formula & symmetry & system & functional & remark & result & experimental value \\
\hline
A15 Mo$_3$Si & #223 & - & GGA-PBEsol & - & unit cell dimension a 4.863 Å & a = 4.892 Å (A15) \\
orthorhombic SiO$_2$(100) surface & #33 & 5.1 Å thin film & PBE+D3(BJ) & - & CBM depth below vacuum 2.72 eV & SiO2 (amorphous): electron affinity = 0.9 eV (300 K, approximate) \\
tetragonal Ga$_3$Te$_4$ & #141 & Ge atom occupying a Ga lattice site (Ge$_\text{Ga}$) (6-fold site), 1 in every 12 substituted & GGA-PBE & - & density of states within about 0.4 eV of the Fermi energy 0.320 states/eV per atom & - \\
monoclinic In$_2$Ga$_3$As$_5$(010) surface & #8 & 8.2 Å thin film & r²SCAN & - & ionization energy 5.18 eV & - \\
monoclinic In$_6$PAs$_5$ & #6 & - & r²SCAN & - & E$_f$ -0.39 eV/atom & - \\
monoclinic Ta$_2$WPtSi$_3$Ge & #6 & - & GGA-PBE & - & E$_f$ -0.14 eV/atom & - \\
α-WO$_3$ & #129 & neutral interstitial H (H$_\text{i}$), periodic cell with 32 atoms & GGA-PBE & doubtful & maximum spin magnetic moment on a single atom 0.379 μB & - \\
rhombohedral SnSi$_4$C$_5$ & #160 & neutral Sn vacancy (V$_\text{Sn}$), relative to the pure elements, supercell of 40 atoms & DFT-LDA & doubtful & formation energy E$_f$ 4.49 eV & - \\